## Au₂Ag(100) (Pnma, #62), t_film = 11.6 Å
DFT-HSE06 results
density of states within about 0.2 eV of the Fermi level: 0.262 states/eV per atom

## ZrAg₂(100) (I4/mmm, #139), t_film = 5.3 Å
DFT-PBEsol results
remark: doubtful
density of states within about 0.2 eV of the Fermi level: 0.898 states/eV per atom

## ordered W₀.₅Mo₀.₅C(100) (Imm2, #44), t_film = 5.8 Å
DFT-PBEsol results
density of states within about 0.2 eV of the Fermi level: 0.560 states/eV per atom

## Nb₂VSe₄(010) (C2/m, #12), t_film = 8.6 Å
DFT (LDA) results
remark: not the ground state
density of states within about 0.2 eV of the Fermi level: 0.691 states/eV per atom
spin polarisation near the Fermi level: 38.62 %
largest spin moment on one atom: 2.266 μB

## TiAu3Zn2 (P4/mmm), (110) surface, 4.3 Å film
PBEsol+SOC results
density of states within about 0.2 eV of the Fermi level: 0.614 states/eV per atom
largest spin moment on one atom: 0.977 μB
largest orbital moment on one atom, in size: 0.039 μB

## ScZrRu2 (Fm-3m)
r2SCAN-L results
density of states within about 0.2 eV of the Fermi level: 0.432 states/eV per atom
mean Fermi velocity: 6.664 10⁵ m/s

## Ca3Pd2Au, (110) film, about 7 Å thick
TM results
density of states within about 0.2 eV of the Fermi level: 0.339 states/eV per atom

## Ir₄Zn₅, slab cut parallel to the (110) plane, ~11 Å thick ({100} of the parent cubic lattice)
MS0 results
density of states within about 0.2 eV of the Fermi level: 0.791 states/eV per atom

## MoSi2-type Au2Al (I4/mmm), (100) surface, 6.7 Å film
r2SCAN+SOC results
density of states within about 0.2 eV of the Fermi level: 0.366 states/eV per atom

## HfZr₃Nb (P1̄, #2)
DFT-HSE06 results
density of states within about 0.2 eV of the Fermi level: 0.878 states/eV per atom

## BaIrO₅(010) (P1̄, #2), t_film = 11.6 Å
vdW-DF-cx results
density of states within about 0.2 eV of the Fermi level: 0.635 states/eV per atom

## AgInSn₃(001) (C2/m, #12), t_film = 5.8 Å
DFT (LDA) results
remark: doubtful
density of states within about 0.2 eV of the Fermi level: 0.404 states/eV per atom

## tantalum(IV) oxide(001) (P2₁/c, #14), t_film = 7.6 Å
DFT-PBEsol results
density of states within about 0.2 eV of the Fermi level: 0.329 states/eV per atom

## Hf₂Ge(101) (I4/mcm, #140), t_film = 6.1 Å
MS-B86bl results
density of states within about 0.2 eV of the Fermi level: 0.897 states/eV per atom

## NbCoNiAl(110) (F4̄3m, #216), t_film = 10.4 Å
DFT-PBEsol results
density of states within about 0.2 eV of the Fermi level: 0.924 states/eV per atom
spin polarisation near the Fermi level: -5.97 %
largest spin moment on one atom: 0.513 μB

## Sc₂Zn(100) (I4/mmm, #139), t_film = 8.1 Å
DFT-PBEsol results
density of states within about 0.2 eV of the Fermi level: 1.260 states/eV per atom

## Cu₂SnP₂(101̄1) (P3̄m1, #164), t_film = 5.9 Å
SOGGA results
density of states within about 0.2 eV of the Fermi level: 0.547 states/eV per atom

## YSc₃Ni₄(101̄0) (R3̄m, #166), t_film = 5.1 Å
DFT-PBEsol results
density of states within about 0.2 eV of the Fermi level: 0.817 states/eV per atom

## BaPdGe₃(100) (I4mm, #107), t_film = 6.8 Å
DFT-HSE06 results
density of states within about 0.2 eV of the Fermi level: 0.377 states/eV per atom

## VMnRuCo (F-43m), (110) surface, 8.2 Å film
r2SCAN+rVV10 results
remark: doubtful
density of states within about 0.2 eV of the Fermi level: 0.685 states/eV per atom
spin polarisation near the Fermi level: -21.30 %
largest spin moment on one atom: 3.971 μB

## TaPt2 (I4/mmm)
AM05 results
density of states within about 0.2 eV of the Fermi level: 0.410 states/eV per atom
mean Fermi velocity: 5.128 10⁵ m/s

## HfZrCSi (P4/mmm), (110) surface, 7.5 Å film
DFT-r2SCAN results
density of states within about 0.2 eV of the Fermi level: 0.254 states/eV per atom

## Sc₄Pt₂CuZn, slab cut parallel to the (112̄0) plane, ~9 Å thick ({110} of the parent cubic lattice)
MVS results
density of states within about 0.2 eV of the Fermi level: 0.747 states/eV per atom

## Ta₂Co₆B (Fm3̄m, #225)
DFT-r2SCAN results
density of states within about 0.2 eV of the Fermi level: 0.418 states/eV per atom
spin polarisation near the Fermi level: -86.72 %
largest spin moment on one atom: 0.262 μB